DFT results

formula & space group & functional & remark & bulk modulus divided by modulus of rigidity & P-wave velocity V$_P$ [km/s] & v$_t$ [km/s] & mean sound speed [km/s] & θ$_D$ [K] & minimum lattice thermal conductivity [W m-1 K-1] \\
\hline
tetragonal CrNi$_2$Cu intermetallic & P4/mmm & r2SCAN meta-GGA & metallic, and in good metals electrons carry most of the heat & 1.95 & 5.91 & 3.26 & 3.64 & 484 & 1.4 \\